Simulation summary

Formula  Case  Functional  Remark  Result
bare tungsten(110)  reaction Hf(NMe2)4 → Hf(NMe2)3* + NMe2* (Hf(NMe2)4 = tetrakis(dimethylamido)hafnium) at a full inhibitor layer of p-toluidine (bound by toluidine → C7H8N* + ½ H2; 2.0 per nm²), simulation cell cross-section 1.48 nm²  rev-vdW-DF2//r2SCAN+rVV10  not checked against measurements; other bonds change too; the inhibitors move aside, over an unknown barrier  energy of the adsorbed products relative to the separated reactants -0.26 eV
free-standing (001) slab of tetragonal (P42/nmc) HfO₂ with 4 cation layers  orientation given in the axes of a 3.6 × 3.6 × 5.2 Å cell, both faces clean  r2SCAN+rVV10  this method missed its lab check; it may have no barrier to the lower form; only metastable  Δd_1,2/d_bulk (cation layers counted from the surface, average of both surfaces) 1.9 %; Δd_2,3/d_bulk (cation layers counted from the surface, average of both surfaces) 1.5 %
gas-phase DI process e⁻ + CH₂SiH₃ → 2e⁻ + SiH₃⁺ + CH₂  parent molecule: silylmethyl radical  ωB97M-V//ωB97X-D3(BJ)  not checked against measurements  Eth (thermochemical, 0 K) 12.19 eV
MoSi₂ (molybdenum disilicide)  (4 3 1̄) surface plane, C11b structure, unreconstructed, vicinal to (110), third lowest-energy edge termination in PBEsol at midway chemical potentials, whose least coordinated atom is Mo with 5 neighbours, with 1 fewer Si atom per period than the crystal and its terraces would have  RPBE on rescaled PBEsol geometries  not checked against measurements  electron work function 3.75 eV
W adatom on Si-terminated W5Si3-type W5Si3(101)  outermost atoms shifted to the lowest-energy configuration found without enlarging the as-cut cell  PBEsol  the same calculation in r2SCAN missed its lab check on pure metals' adatoms; its lowest form is W on Si's site plus Si adatom; a lower path may exist  migration energy Em for motion along [1̄1̄1] 2.54 eV; E_f + Em, diffusion ∥ [1̄1̄1], stoichiometric, 300 °C 3.00 eV; barrier height for diffusion in the [1̄1̄1] direction (lowest metastable state on the path taken as zero) 1.87 eV; E_saddle (along [1̄1̄1], relative to the unreconstructed defect) 1.73 eV; migration barrier across [1̄1̄1] 2.71 eV; activation energy for diffusion perpendicular to [1̄1̄1] (formation + migration), stoichiometric crystal at 300 °C 3.17 eV
5-layer stack of WSe2 in AbA CaC AbA BcB CaC stacking  stacking notation starts at the bottom, capitals mark anions  r2SCAN+rVV10  not checked against measurements  mean electrostatic potential at the atomic positions in layer 2 referenced to that in layer 1 (bottom layer counted first) 53.9 mV; areal density of electrons transferred upward from layer 1 to layer 2 -1.53 ×10¹² cm⁻²; mean electrostatic potential at the atomic positions in layer 3 referenced to that in layer 2 (bottom layer counted first) -47.9 mV; areal density of electrons transferred upward from layer 2 to layer 3 1.47 ×10¹² cm⁻²; mean electrostatic potential at the atomic positions in layer 4 referenced to that in layer 3 (bottom layer counted first) -49.3 mV; areal density of electrons transferred upward from layer 3 to layer 4 1.45 ×10¹² cm⁻²
wurtzite Al0.83Sc0.17N with Y on 12.5% of the cation sites  stress-free, one quasi-random Al34Sc8Y6N48 cell, single domain  r2SCAN+rVV10  not checked against measurements  piezoelectric coefficient e33 2.27 C m⁻²; piezoelectric coefficient e31 -0.74 C m⁻²; piezoelectric coefficient e15 -0.31 C m⁻²; effective piezoelectric stress coefficient e31,f of a clamped film -2.00 C m⁻²
lanthanum and fluorine co-doped monoclinic ZrO₂ (P21/c) with cation-site and anion-site dopant fractions of 3.12% and 1.56% respectively  unstressed, disorder represented by a single Zr₃₁LaO₆₃F quasirandom cell  HSE06  not checked against measurements  shortest cell edge in the pseudocubic setting 5.179 Å; intermediate axis length of the pseudocubic unit cell 5.211 Å; pseudocubic long-axis length 5.346 Å
a-In-Ga-O (cation ratio In:Ga = 3:1)  O atom (bonded to 2 In and 1 Ga; 3.48 Å from the defect) at an O vacancy (charge +2; the missing O was bonded to 2 In and 1 Ga; nearest metals In at 2.4 Å, In at 2.5 Å, Ga at 3.0 Å, In at 3.2 Å and Ga at 3.4 Å)  HSE06 on r2SCAN geometries  such values missed their lab check; a learned potential made the glass  ¹⁷O quadrupole coupling constant (C_Q) 6.05 MHz
Co(cyclo[CCHCHCHCH]) adsorbed on Co/Si-terminated CoSi2(110)  -  rev-vdW-DF2  -  net QTAIM charge on the adsorbate -1.31 e; adsorbate-induced work function change, one adsorbate per 1.21 nm² -0.40 eV; wavenumber of the stiffest harmonic adsorbate mode 3129 1/cm
amorphous multicomponent oxide with In, Ga and Zn cations in a mole ratio of 10:1:1  O atom (neighbours Ga at 1.89 Å (which has 4 O), In at 2.14 Å (5 O), In at 2.26 Å (5 O), Zn at 2.28 Å (4 O); 2.5 Å from the defect) at an O vacancy holding one H (charge +1; as H on metal; the missing O was bonded to 2 In, 1 Ga and 1 Zn; nearest metals In at 2.1 Å, Zn at 2.2 Å, In at 2.2 Å, Ga at 2.4 Å and In at 3.6 Å)  r2SCAN  not checked against measurements; a learned potential made the glass; without the cell's charged background, about 0.2 eV higher per unit of positive charge; with the core hole its sign may differ  O 1s XPS binding energy shift (initial-state approximation) referenced to the mean of all O sites in the defect-free film 0.77 eV; O 1s binding energy shift in the initial-state approximation, relative to the same atom without the defect 0.67 eV
initially bare Si0.5Ge0.5(100), with buckled dimers (p(2×2)), after adsorbing 3.3 Br per nm²  reaction Br(g) → Br(surface), 1.23 nm² cell  RPBE//r2SCAN+rVV10  r2SCAN+rVV10 missed its lab check on metals; one random arrangement of the alloy  mean differential reaction energy over the range from zero to this coverage -2.90 eV